bimolecular gas-phase abstraction step CH3 + Ti(CH3)Cl3 → CH3Cl + Ti(CH3)Cl2 by ωB97X-D3(BJ) → first product's Hirshfeld charge on titanium 0.52 e, length of the new carbon–chlorine bond in the second reaction product 1.77 Å, MBO of the newly formed C–Cl bond in product 2 0.97, Hirshfeld charge at the C center of the second product -0.08 e